First-principles data

compound & case & functional & remark & IE_v [eV] & adiabatic ionization energy [eV] \\
\hline
gaseous SiCl2(NH2)2 & name: diaminodichlorosilane & CCSD(T)//ωB97X-D3(BJ) & not checked against measurements & 10.51 & 9.53 \\